ωB97X-D3(BJ) gives gaseous Cu(acac)(PMe3) (name: (acetylacetonato)(trimethylphosphine)copper) a central atom–ligand distance d(Cu–O) of 1.985 angstrom, a Cu–P distance of 2.158 angstrom, an O-Cu-O bond angle of 95 degrees, a smallest angle subtended at copper by its oxygen and phosphorus neighbours of 132 degrees and a maximum O–Cu–P valence angle of 133 degrees.